Calculated properties

- ordered Cd0.5Zn0.5Te (space group Pmn21, no. 31), (001) in-plane biaxial strain of +1%: bond-order (force field) energy relative to the unstrained cell 1.657 meV/atom, mean in-plane stress, positive in tension 0.857 GPa
- M'-type yttrium tantalate, (100)-plane biaxial strain: +1%, cell clamped out of plane: TPSS hole mass (harmonic mean over directions) 1.931 m_e
- Zn2TiSnO6 (space group R3, no. 146), lattice parameters set to Cd2TiSnO6 values: GGA-PBE mean electron mass 0.33 m_e
- AgCuAl2 (space group P2/m, no. 10), (001) in-plane biaxial strain of -1.2%: PET-OMAD-S (machine-learned potential) lowest optical phonon at the zone centre (negative if imaginary) 93.54 cm⁻¹
- HfZr3Ti2N6 (space group Amm2, no. 38), (001) in-plane biaxial strain of -3%: GGA-PBE energy relative to the unstrained cell 43.20 meV/atom, mean in-plane stress, positive in tension -21.54 GPa
- ThSn2O6 (space group P-31m): SevenNet-0 (machine-learned potential) bulk modulus 150 GPa
- MgLa2SiO6 (space group P4/mmm, no. 123): SevenNet-l3i5 (machine-learned potential) lowest optical phonon at the zone centre (negative if imaginary) -282.1 cm⁻¹
- NbMoS4 (space group Pm, no. 6): r2SCAN+rVV10 computed band gap 0.00 eV
- ordered In0.5Ga0.5Se (space group R3m, no. 160): PBE+D3(BJ) hole mass (harmonic mean over directions) 0.120 m_e, shear modulus (Hill average) 17.29 GPa, Young's modulus (Hill average) 43.17 GPa, elastic constant C11 75.04 GPa, elastic constant C12 21.73 GPa
- ordered In1.5Al0.5PBi (space group R3m, no. 160): GGA-PBEsol lowest optical phonon at the zone centre (negative if imaginary) 17.29 cm⁻¹
- B2 AuCd (space group Pm-3m), +2.4% biaxial strain in the (001) plane: GGA-PBEsol (remark: doubtful: the k-mesh, or the interpolation on it, may be too coarse) energy relative to the unstrained cell 0.990 meV/atom, mean in-plane stress, positive in tension 0.826 GPa
- Y2Ti2O3S3 (space group P-4m2, no. 115), under 7.5 GPa pressure: GGA-PBE density of states within about 0.2 eV of the Fermi level 0.495 states/eV per atom, spin polarisation near the Fermi level -12.35 %, largest spin moment on one atom 0.239 μB